Calculated properties

Within r2SCAN meta-GGA, intermetallic Sc4FeRh3 (I4/mmm) is found to have an average DOS within approximately ±0.4 eV of the Fermi level of 0.400 states/eV per atom.
LaFe2AsN (Cmcm) was studied in r2SCAN meta-GGA (remark: doubtful: a missing or small moment may come from starting with too little spin, or none), where its average volume per atom equals 14.3 Å³ per atom.
Within r2SCAN meta-GGA, the In_Sn defect (site 2 of 4) in ordered Sn0.5Ge0.0625Si0.4375 (P-4) (1 in 16) is found to have a lattice parameter a of 5.996 Å, a c-axis lattice parameter of 12.07 Å, an average of the 4 shortest interatomic distances from the doping site of 2.708 Å and a relative change in volume per atom of -0.053 %.
Within DFT (PBEsol), Ti3GeN2 (P63/mmc) is found to have an average DOS within approximately ±0.4 eV of the Fermi level of 0.448 states/eV per atom.
Within r2SCAN+SOC, intermetallic SrIrRh2Ga4 (R-3m) is found to have an average DOS within approximately ±0.4 eV of the Fermi level of 0.377 states/eV per atom.
intermetallic V2Pt9Zn (P4/mmm) was studied in r2SCAN meta-GGA, where its average DOS within approximately ±0.4 eV of the Fermi level equals 0.769 states/eV per atom, its spin polarization near the Fermi level equals 37.91 % and its largest local spin magnetic moment μ_spin equals 1.321 μB.
Within r2SCAN meta-GGA, an intermetallic Ti4WCo3(1 1 0) slab (P4/mmm) (4.3 Å film) is found to have a vacuum work function of 4.11 eV.
an ordered Si0.5Ge0.25Sn0.25(1 0 0) slab (P2/m) (13.3 Å film, hydrogen-capped) was studied in DFT (PBEsol), where its vacuum work function equals 4.12 eV.
Within PET-OMat-S (machine-learned potential), intermetallic CoAg2Cu3 (P-3m1) is found to have a formation enthalpy of 0.19 eV/atom.
Within TASK, a two-dimensional (2D) nanosheet of Hf3VSe6Te2 (Pm) (2 layers) is found to have a magnetic moment of 0.11 μB per atom.
intermetallic CrMnFeNi5 (Immm) was studied in SOGGA (remark: doubtful), where its average DOS within approximately ±0.4 eV of the Fermi level equals 0.896 states/eV per atom, its spin polarization near the Fermi level equals -26.52 % and its largest local spin magnetic moment μ_spin equals 2.860 μB.
Within PBEsol+D3, the Li_i⁰ defect in LaOH (F-43m) (24-atom cell, from the pure elements) (remark: doubtful: it includes the strain energy of another functional's geometry) is found to have a defect formation enthalpy ΔHf of 1.04 eV.